Crystal & Space group & Theory & Transparency bandwidth above the lowest plasmon energy [eV] & Photon-energy span of the hyperbolic band [eV] & Chroma & L* & a* & Color coordinate b* \\
\hline
Na4Bi3 & I4/mmm & r2SCAN & 0.00 & 0.24 & 4 & 88 & -2 & 3 \\
C$_{20}$H$_{56}$Br & Cmm2 & r2SCAN & 7.74 & 1.95 & 49 & 50 & 6 & 49 \\
CaTaN$_2$ (calcium tantalum nitride) & Fd-3m & r2SCAN & 0.00 & 0.00 & 39 & 54 & 37 & 11 \\
CuPbOSe & P4/nmm & r2SCAN & 0.00 & 0.00 & 8 & 44 & -5 & -6 \\
Ca$_2$RhO$_4$ (calcium rhodium oxide) & Cmce & r2SCAN & 0.53 & 0.79 & 6 & 61 & -5 & 2 \\
NaLi$_3$Cu$_2$Sn$_2$ intermetallic & R3m & r2SCAN & 0.38 & 0.00 & 62 & 52 & 60 & -16 \\
HfGaNI & Cmcm & r2SCAN+rVV10 & 0.00 & 1.50 & 26 & 68 & 4 & 26 \\
Ti$_7$Si$_4$N$_{13}$ & R-3m & r2SCAN & 0.00 & 0.58 & 31 & 40 & 25 & -17 \\
SrNiH$_3$ (strontium nickel hydride) & Pm-3m & r2SCAN & 0.17 & 0.00 & 19 & 43 & -8 & -18 \\
Cs$_8$Te (cesium telluride) & I4/m & r2SCAN & 2.76 & 0.00 & 42 & 37 & 33 & 25 \\
HfN (hafnium nitride) & P6$_3$/mmc & r2SCAN & 0.00 & 0.00 & 8 & 85 & 0.00 & 8 \\
Mg2Ti5N7 & C2/m & r2SCAN & 0.00 & 0.00 & 6 & 51 & 2 & -5 \\